DFT results

* La2PtGe3 (space group P6/mmm): DFT-r2SCAN magnetic moment 0.00 μ_B/atom
* monoclinic Sr2CuSeO6 (space group C2/m): DFT-HSE06 magnetic moment 0.00 μ_B/atom
* tetragonal CaB2C2 (space group I4/mcm): DFT-r2SCAN magnetic moment 0.00 μ_B/atom
* BaCaSn (space group Pnma): DFT-HSE06 magnetic moment 0.00 μ_B/atom
* NaC2H3N4·2H2O (space group Pnma): r2SCAN+rVV10 magnetic moment 0.00 μ_B/atom
* monoclinic Bi2(SeO3)2(SeO4) (space group C2/c): r2SCAN+rVV10 magnetic moment 0.00 μ_B/atom
* hexagonal CaPt2Si (space group P6222): DFT-r2SCAN magnetic moment 0.00 μ_B/atom
* AcIr2 (space group Fd-3m): DFT-r2SCAN magnetic moment 0.00 μ_B/atom
* orthorhombic BaB4S7 (space group Pmn21): DFT-HSE06 magnetic moment 0.00 μ_B/atom
* orthorhombic Mg8Pd2Pt (space group Immm): DFT-r2SCAN magnetic moment 0.00 μ_B/atom
* monoclinic AgCdInPo3 (space group Cm): r2SCAN+rVV10 magnetic moment 0.00 μ_B/atom
* L21 Ni2ZnGe: DFT-PBEsol magnetic moment 0.00 μ_B/atom
* ZnSnAsP (space group I212121): DFT-HSE06 magnetic moment 0.00 μ_B/atom
* cubic SrCo4As12 (space group Im-3): DFT-r2SCAN magnetic moment 0.12 μ_B/atom
* Hf2Ta2C3 (space group R-3m): DFT-r2SCAN magnetic moment 0.00 μ_B/atom
* YAsO (space group P4/nmm): r2SCAN+rVV10 magnetic moment 0.00 μ_B/atom
* monoclinic Mn3Ga2O8 (space group C2/m): DFT-r2SCAN magnetic moment 0.00 μ_B/atom
* hexagonal Cu3Si (space group P63/mmc): DFT-r2SCAN magnetic moment 0.00 μ_B/atom
* tetragonal Ba2Zn (space group I4/mmm): optB86b-vdW magnetic moment 0.00 μ_B/atom
* triclinic In4Ge3O12 (space group P-1): r2SCAN+rVV10 magnetic moment 0.00 μ_B/atom
* orthorhombic BaCaPb (space group Pnma): DFT-r2SCAN magnetic moment 0.00 μ_B/atom
* monoclinic Sr3RhSn3 (space group C2/m): DFT-r2SCAN magnetic moment 0.00 μ_B/atom
* Sc3Ir2 (space group I4/mcm): DFT-r2SCAN magnetic moment 0.00 μ_B/atom
* orthorhombic HfFeSb (space group Pnma): DFT-r2SCAN magnetic moment 0.00 μ_B/atom